wurtzite AlN with Mg on 16.7% of the cation sites and Si on 16.7% of the cation sites, (0001) film at -2% biaxial strain, one quasi-random Al32Mg8Si8N48 cell
functional: r2SCAN+rVV10
mean BEC of N perpendicular to c: -2.51 e
mean Z*_33 of N (3 ∥ c): -2.64 e

AlN (wurtzite), Zn content 6.25% and Mo content 2.08% of cation sites, zero external stress, random alloy modelled by one Al44Zn3MoN48 SQS
functional: r2SCAN+rVV10
mean BEC of N perpendicular to c: -2.54 e
mean Z*_33 of N (3 ∥ c): -2.71 e

wurtzite Ga0.75Sc0.25N doped with 2.08% La on the cation sites, zero external stress, random alloy modelled by one Ga35Sc12LaN48 SQS
functional: r2SCAN+rVV10
mean BEC of N perpendicular to c: -2.81 e
mean Z*_33 of N (3 ∥ c): -2.95 e

wurtzite Al0.67Sc0.33N doped with 16.7% Y on the cation sites, (0001)-oriented film at 0% biaxial strain, single Al24Sc16Y8N48 special quasirandom structure
functional: r2SCAN+rVV10
mean BEC of N perpendicular to c: -2.89 e
mean Z*_33 of N (3 ∥ c): -3.03 e

wurtzite Al0.67Sc0.33N with La on 8.33% of the cation sites, (0001) film at +2% biaxial strain, one quasi-random Al28Sc16La4N48 cell
functional: r2SCAN+rVV10
mean BEC of N perpendicular to c: -2.89 e
mean Z*_33 of N (3 ∥ c): -3.06 e

AlN (wurtzite), Mg content 8.33% and Ti content 8.33% of cation sites, zero external stress, random alloy modelled by one Al40Mg4Ti4N48 SQS
functional: r2SCAN+rVV10
mean BEC of N perpendicular to c: -2.58 e
mean Z*_33 of N (3 ∥ c): -2.78 e

wurtzite GaN with Ca on 12.5% of the cation sites and Sn on 12.5% of the cation sites, stress-free, one quasi-random Ga36Ca6Sn6N48 cell
functional: r2SCAN+rVV10
mean BEC of N perpendicular to c: -2.69 e
mean Z*_33 of N (3 ∥ c): -2.79 e

GaN (wurtzite), Mg content 16.7% and Ta content 8.33% of cation sites, zero external stress, random alloy modelled by one Ga36Mg8Ta4N48 SQS
functional: r2SCAN+rVV10
mean BEC of N perpendicular to c: -2.63 e
mean Z*_33 of N (3 ∥ c): -2.78 e

AlN (wurtzite), Ca content 8.33% and Ti content 8.33% of cation sites, (0001)-oriented film at 0% biaxial strain, single Al40Ca4Ti4N48 special quasirandom structure
functional: r2SCAN+rVV10
mean BEC of N perpendicular to c: -2.63 e
mean Z*_33 of N (3 ∥ c): -2.80 e

GaN (wurtzite), Ca content 8.33% and Hf content 8.33% of cation sites, (0001)-oriented film at +2% biaxial strain, single Ga40Ca4Hf4N48 special quasirandom structure
functional: r2SCAN+rVV10
mean BEC of N perpendicular to c: -2.72 e
mean Z*_33 of N (3 ∥ c): -2.89 e

wurtzite Al0.67Sc0.33N with B on 8.33% of the cation sites, stress-free, one quasi-random Al28Sc16B4N48 cell
functional: r2SCAN+rVV10
mean BEC of N perpendicular to c: -2.78 e
mean Z*_33 of N (3 ∥ c): -2.94 e

wurtzite AlN with Mg on 12.5% of the cation sites and Zr on 12.5% of the cation sites, with the dopants confined to every second basal plane, stress-free, Al36Mg6Zr6N48 cell
functional: r2SCAN+rVV10
mean BEC of N perpendicular to c: -2.66 e
mean Z*_33 of N (3 ∥ c): -2.79 e